Simulation summary

Task: estimate the DFT-r2SCAN result for a neutral Ca-site vacancy in CaCoAsO<sub>4</sub>F (C2/c) (32-atom cell).
Answer: total spin magnetic moment of the cell 14 Bohr magnetons and largest atomic spin magnetic moment 2.915 Bohr magnetons